Simulation summary

hydroxyl-terminated α-Al2O3(0001) at a bridging OH coverage of 15.3 nm⁻², Al atom (in AlHO; bonded to O, and to 3 O of the surface) of the adsorbed product of the step (O)2AlMe* + H2O → (O)2Al(OH)* + CH4 (earlier: AlMe3 monomer binds at O-H and loses Me as CH4, then the grafted group loses Me as CH4 to another O-H), coverage 0.73 per nm² | r2SCAN ΔSCF on r2SCAN+rVV10 geometries (remark: not checked against measurements; the product may have lower forms) | Al 2p3/2 CLS (ref. Al bonded to 3 C in TMAl gas): -1.55 eV | initial-state part of the Al 2p3/2 shift (relative to Al bonded to 3 C in gaseous AlMe3): -0.89 eV | final-state (screening) part of the Al 2p3/2 shift (relative to Al bonded to 3 C in gaseous AlMe3): -0.66 eV